We ran mBEEF on a (110) slab of Pt4CuGa (C2/m) (d_slab = 10.8 Å) and found that its N(E) within ~0.2 eV of E_F is 0.596 states/eV per atom.
We ran rev-vdW-DF2 on a (110) slab of AuSn5P4 (I4/mmm) (d_slab = 11.1 Å) and found that its N(E) within ~0.2 eV of E_F is 0.417 states/eV per atom.
When NbW2 (Cmmm) is calculated with r2SCAN, the N(E) within ~0.2 eV of E_F is 0.417 states/eV per atom.
We ran BEEF-vdW on the (11-20) surface of Hf2CSb (P63/mmc) (8.4 Å film) and found that its N(E) within ~0.2 eV of E_F is 0.405 states/eV per atom.
When AuZn2Ga (P4/mmm) is calculated with r2SCAN+SOC, the N(E) within ~0.2 eV of E_F is 0.245 states/eV per atom and the Fermi velocity averaged over the Fermi surface is 10.40 10⁵ m/s.
When a (001) slab of YSc2Te4 (C2/m) (d_slab = 6.4 Å) is calculated with HSE03, the N(E) within ~0.2 eV of E_F is 0.432 states/eV per atom.
When a two-dimensional (2D) nanosheet of Nb3WSe8 (Cm) (1 monolayer) is calculated with r2SCAN+D3(BJ), the N(E) within ~0.2 eV of E_F is 0.510 states/eV per atom.
When a (010) slab of HfAs (Cmcm) (d_slab = 9.7 Å) is calculated with r2SCAN+SOC, the N(E) within ~0.2 eV of E_F is 0.562 states/eV per atom.
We ran PBEsol on a (010) slab of TiCo (Pnma) (d_slab = 12.2 Å) and found that its N(E) within ~0.2 eV of E_F is 0.859 states/eV per atom.
When Mg3PtAu2 (P4/mmm) is calculated with rev-vdW-DF2, the N(E) within ~0.2 eV of E_F is 0.320 states/eV per atom.
When Sc3ZnAl3Ge2 (P-62m) is calculated with HSE06, the N(E) within ~0.2 eV of E_F is 0.356 states/eV per atom.
When a (110) slab of ordered Hf0.5Zr0.5Si (P4/mmm) (d_slab = 10.6 Å) is calculated with r2SCAN (remark: doubtful), the N(E) within ~0.2 eV of E_F is 0.229 states/eV per atom.
When a (100) slab of HfNi2Si2 (P4/nmm) (d_slab = 3.7 Å) is calculated with LDA (remark: doubtful), the N(E) within ~0.2 eV of E_F is 0.668 states/eV per atom.
We ran PBEsol on Ba5Ca (P4/mmm) and found that its N(E) within ~0.2 eV of E_F is 1.348 states/eV per atom.
When a (10-11) slab of Pt6Ga8Si (R-3) (d_slab = 11.7 Å) is calculated with PBEsol, the N(E) within ~0.2 eV of E_F is 0.304 states/eV per atom.
When a (100) slab of CrFeCo2 (I-4m2) (d_slab = 3.5 Å) is calculated with HSE06, the N(E) within ~0.2 eV of E_F is 0.223 states/eV per atom, the spin polarization ratio near the Fermi energy is 22.82 % and the highest spin magnetic moment among all atomic sites is 3.751 Bohr magnetons.
When a (110)-oriented slab of Ca3SnSe4 (slab thickness ca. 12 Å, Miller indices {100} in the underlying cubic lattice, Cd substitution at the outermost Ca positions) is calculated with optPBE-vdW, the N(E) within ~0.2 eV of E_F is 0.097 states/eV per atom.
When PtPd2Te6 (R-3) is calculated with r2SCAN+SOC, the N(E) within ~0.2 eV of E_F is 0.476 states/eV per atom.
When OsTlOCl4 (C2/m) is calculated with rVV10, the N(E) within ~0.2 eV of E_F is 0.536 states/eV per atom, the shear modulus (VRH average) is 22.53 GPa, the polycrystalline Young's modulus (Hill) is 56.41 GPa and the VRH Poisson's ratio is 0.252.
When a (110) slab of ScAuZnAl (F-43m) (d_slab = 11.4 Å) is calculated with r2SCAN+D3(BJ)-ATM+SOC, the N(E) within ~0.2 eV of E_F is 0.363 states/eV per atom.
We ran PBEsol on BaAuZnIn (R3m) and found that its N(E) within ~0.2 eV of E_F is 0.738 states/eV per atom, its Fermi velocity averaged over the Fermi surface is 3.860 10⁵ m/s, its shear modulus (VRH average) is 18.75 GPa, its polycrystalline Young's modulus (Hill) is 49.80 GPa, its C11 is 92.12 GPa and its C12 is 44.41 GPa.
When the (110) surface of Zn3Al (P4/mmm) (5.9 Å film) is calculated with r2SCAN+D3(BJ) (remark: doubtful), the N(E) within ~0.2 eV of E_F is 0.432 states/eV per atom.
We ran HSE06 on the (100) surface of PtPdZn4 (C2/m) (12.2 Å film) and found that its N(E) within ~0.2 eV of E_F is 0.212 states/eV per atom.
When the (10-11) surface of Ag2Cu3 (R-3m) (7.0 Å film) is calculated with PBEsol (remark: doubtful), the N(E) within ~0.2 eV of E_F is 0.309 states/eV per atom.
When the (110) surface of V3Se4 (C2/m) (9.6 Å film) is calculated with r2SCAN (remark: not the ground state), the N(E) within ~0.2 eV of E_F is 0.378 states/eV per atom, the spin polarization ratio near the Fermi energy is 100 % and the highest spin magnetic moment among all atomic sites is 2.391 Bohr magnetons.
When a (10-10) slab of Y2NO (R-3m) (d_slab = 9.8 Å) is calculated with r2SCAN, the N(E) within ~0.2 eV of E_F is 0.256 states/eV per atom.
When Zr3Fe (Cmcm) is calculated with r2SCAN, the N(E) within ~0.2 eV of E_F is 1.101 states/eV per atom.
When a (100) film of Pd2In3 (about 11 Å thick, with Sn for the outermost In) is calculated with PBEsol (remark: doubtful), the N(E) within ~0.2 eV of E_F is 0.301 states/eV per atom.
We ran AM05 on TiPt5 (Cmmm) and found that its N(E) within ~0.2 eV of E_F is 0.816 states/eV per atom.
When the (11-20) surface of Sc2Pd3Sn2 (R3m) (6.8 Å film) is calculated with LDA, the N(E) within ~0.2 eV of E_F is 0.605 states/eV per atom.
We ran HSE06 on the (110) surface of Mg3IrAu2 (P4/mmm) (4.4 Å film) and found that its N(E) within ~0.2 eV of E_F is 0.418 states/eV per atom.
When a (10-10) slab of CaAg2Ga (R-3m) (d_slab = 7.8 Å) is calculated with LDA, the N(E) within ~0.2 eV of E_F is 0.567 states/eV per atom.